Simulation summary

- amorphous 67.8HfO2·14.9Nb2O5·17.2GeO2: r2SCAN+rVV10 (remark: a learned potential made the glass) gravimetric density 7.290 g/cc, Young's modulus of elasticity 112 GPa, avg. CN of cations 5.97, average bond length 2.043 Å, E_form -3.18 eV/atom
- a-Sb40Te10Se50 (at.%): r2SCAN+rVV10 (remark: a learned potential made the glass) gravimetric density 5.316 g/cc, Young's modulus of elasticity 18.8 GPa, average bond length 2.687 Å, E_form -0.164 eV/atom
- amorphous 60Al2O3·21.8B2O3·18.2SiO2: r2SCAN+rVV10 (remark: a learned potential made the glass) gravimetric density 2.838 g/cc, Young's modulus of elasticity 118 GPa, avg. CN of cations 4.23, average bond length 1.720 Å, E_form -3.01 eV/atom
- amorphous 78.2TiO2·14.9Nb2O5·6.9SiO2: r2SCAN+rVV10 (remark: a learned potential made the glass) gravimetric density 3.937 g/cc, Young's modulus of elasticity 96.1 GPa, avg. CN of cations 5.44, average bond length 1.922 Å, E_form -3.13 eV/atom
- a-Ge44As21Te35: r2SCAN+rVV10 (remark: a learned potential made the glass) gravimetric density 5.319 g/cc, Young's modulus of elasticity 29.9 GPa, ⟨CN⟩ 3.12, average bond length 2.609 Å, E_form 0.0927 eV/atom
- amorphous 47.3TiO2·21.2Y2O3·31.5ZrO2: r2SCAN+rVV10 (remark: a learned potential made the glass) gravimetric density 4.821 g/cc, Young's modulus of elasticity 124 GPa, avg. CN of cations 6.23, average bond length 2.132 Å, E_form -3.62 eV/atom
- amorphous 43.9HfO2·40.5GeO2·15.6Ta2O5: r2SCAN+rVV10 (remark: a learned potential made the glass) gravimetric density 6.823 g/cc, Young's modulus of elasticity 87.8 GPa, avg. CN of cations 5.36, average bond length 1.972 Å, E_form -2.82 eV/atom
- a-Si0.81Zr0.1B0.09O1.521N0.29: r2SCAN+rVV10 (remark: a learned potential made the glass) gravimetric density 2.555 g/cc, Young's modulus of elasticity 82.9 GPa, avg. CN of cations 4.03, average bond length 1.683 Å, E_form -2.63 eV/atom
- amorphous Ge37As12Se51: r2SCAN+rVV10 (remark: a learned potential made the glass) gravimetric density 4.586 g/cc, Young's modulus of elasticity 25.0 GPa, ⟨CN⟩ 2.84, average bond length 2.431 Å, E_form -0.129 eV/atom
- amorphous Ti37Nb33Ga30 oxide: r2SCAN+rVV10 (remark: a learned potential made the glass) gravimetric density 4.503 g/cc, Young's modulus of elasticity 99.7 GPa, avg. CN of cations 5.32, average bond length 1.937 Å, E_form -2.79 eV/atom
- amorphous Sb16Te84: r2SCAN+rVV10 (remark: a learned potential made the glass) gravimetric density 5.833 g/cc, Young's modulus of elasticity 21.4 GPa, ⟨CN⟩ 2.48, average bond length 2.892 Å, E_form 0.0751 eV/atom
- a-Si0.4Al0.31Hf0.29O1.208N0.425: r2SCAN+rVV10 (remark: a learned potential made the glass) gravimetric density 4.909 g/cc, Young's modulus of elasticity 127 GPa, avg. CN of cations 4.68, average bond length 1.879 Å, E_form -2.69 eV/atom
- a-(SnO2)0.64(ZnO)0.36: r2SCAN+rVV10 (remark: a learned potential made the glass) gravimetric density 6.343 g/cc, Young's modulus of elasticity 117 GPa, avg. CN of cations 5.35, average bond length 2.046 Å, E_form -1.71 eV/atom
- amorphous Al37Si34B29 oxynitride with 24% N: r2SCAN+rVV10 (remark: a learned potential made the glass) gravimetric density 2.600 g/cc, Young's modulus of elasticity 116 GPa, avg. CN of cations 3.83, average bond length 1.671 Å, E_form -2.43 eV/atom
- amorphous 85.7HfO2·5.7Y2O3·4.6La2O3·4Al2O3: r2SCAN+rVV10 (remark: a learned potential made the glass) gravimetric density 8.440 g/cc, Young's modulus of elasticity 140 GPa, avg. CN of cations 6.39, average bond length 2.153 Å, E_form -3.73 eV/atom
- a-(Y2O3)0.695(ZrO2)0.186(MgO)0.119: r2SCAN+rVV10 (remark: a learned potential made the glass) gravimetric density 5.026 g/cc, Young's modulus of elasticity 105 GPa, avg. CN of cations 6.08, average bond length 2.254 Å, E_form -3.73 eV/atom
- amorphous 45.4ZnO·22Al2O3·19.9In2O3·12.8SnO2: r2SCAN+rVV10 (remark: a learned potential made the glass) gravimetric density 5.283 g/cc, Young's modulus of elasticity 108 GPa, avg. CN of cations 4.81, average bond length 1.994 Å, E_form -2.17 eV/atom
- a-Ge33Te32Se35: r2SCAN+rVV10 (remark: a learned potential made the glass) gravimetric density 4.738 g/cc, Young's modulus of elasticity 18.8 GPa, ⟨CN⟩ 2.68, average bond length 2.509 Å, E_form -0.0786 eV/atom
- amorphous Fe59Zr19Ni14W8 alloy: DFT (r2SCAN) (remark: a learned potential made the glass) gravimetric density 8.653 g/cc, ⟨CN⟩ 12.4, average bond length 2.714 Å, E_form 0.0761 eV/atom
- amorphous 76.5TiO2·17.3La2O3·6.2Nb2O5: r2SCAN+rVV10 (remark: a learned potential made the glass) gravimetric density 4.748 g/cc, Young's modulus of elasticity 95.8 GPa, avg. CN of cations 6.12, average bond length 2.144 Å, E_form -3.43 eV/atom
- amorphous Al51B28Ca21 oxide: r2SCAN+rVV10 (remark: a learned potential made the glass) gravimetric density 2.740 g/cc, Young's modulus of elasticity 82.5 GPa, avg. CN of cations 4.45, average bond length 1.899 Å, E_form -3.08 eV/atom
- a-Si0.92Zr0.08O1.53N0.313: r2SCAN+rVV10 (remark: a learned potential made the glass) gravimetric density 2.740 g/cc, Young's modulus of elasticity 102 GPa, avg. CN of cations 4.10, average bond length 1.687 Å, E_form -2.63 eV/atom
- amorphous Sb30Ga23Te47: r2SCAN+rVV10 (remark: a learned potential made the glass) gravimetric density 5.688 g/cc, Young's modulus of elasticity 29.5 GPa, ⟨CN⟩ 3.11, average bond length 2.769 Å, E_form -0.126 eV/atom
- amorphous Ge37Sn13Te29Se21: r2SCAN+rVV10 (remark: a learned potential made the glass) gravimetric density 5.418 g/cc, Young's modulus of elasticity 30.1 GPa, ⟨CN⟩ 3.01, average bond length 2.684 Å, E_form -0.0763 eV/atom
- amorphous Al77Si18Zr5 oxide: r2SCAN+rVV10 (remark: a learned potential made the glass) gravimetric density 3.195 g/cc, Young's modulus of elasticity 145 GPa, avg. CN of cations 4.60, average bond length 1.811 Å, E_form -3.18 eV/atom
- a-Si12Sb19Te28Se41: r2SCAN+rVV10 (remark: a learned potential made the glass) gravimetric density 4.796 g/cc, Young's modulus of elasticity 16.5 GPa, ⟨CN⟩ 2.50, average bond length 2.576 Å, E_form -0.177 eV/atom
- a-Ge24As14Se62: r2SCAN+rVV10 (remark: a learned potential made the glass) gravimetric density 4.290 g/cc, Young's modulus of elasticity 15.9 GPa, ⟨CN⟩ 2.62, average bond length 2.398 Å, E_form -0.151 eV/atom
- amorphous W73Si27 alloy: DFT (r2SCAN) (remark: a learned potential made the glass) gravimetric density 15.41 g/cc, ⟨CN⟩ 12.3, average bond length 2.800 Å, E_form 0.167 eV/atom
- amorphous As35Ge23Ag5Se37: r2SCAN+rVV10 (remark: a learned potential made the glass) gravimetric density 4.900 g/cc, Young's modulus of elasticity 29.0 GPa, ⟨CN⟩ 3.09, average bond length 2.494 Å, E_form -0.0244 eV/atom
- amorphous Co65Nb5B30 alloy: DFT (r2SCAN) (remark: a learned potential made the glass) gravimetric density 8.125 g/cc, ⟨CN⟩ 11.9, average bond length 2.375 Å, E_form -0.0525 eV/atom
- a-(SnO2)0.65(ZnO)0.35: r2SCAN+rVV10 (remark: a learned potential made the glass) gravimetric density 6.379 g/cc, Young's modulus of elasticity 119 GPa, avg. CN of cations 5.41, average bond length 2.048 Å, E_form -1.71 eV/atom
- a-Ge39Te39S22: r2SCAN+rVV10 (remark: a learned potential made the glass) gravimetric density 4.741 g/cc, Young's modulus of elasticity 26.0 GPa, ⟨CN⟩ 2.76, average bond length 2.524 Å, E_form -0.0461 eV/atom